{"compound": "Co6AlP4", "space_group": "P-6m2", "method": "DFT-PBEsol", "ΔEf [eV per atom]": -0.7}
{"compound": "AgRbS", "space_group": "P4/nmm", "method": "DFT-PBEsol", "average volume per atom [Å^3/atom]": 24}